Simulation summary

Crystal  Method  Remark  Excess energy of C on a substitutional site over the most favorable C configuration there [eV]  Relative energy of interstitial C, referenced to the most stable C state there [eV]
C diffusion along the Σ17 (410)[001] symmetric tilt grain boundary in fcc Ag  RPBE  the same calculation in r2SCAN missed its lab check  0.58  0.00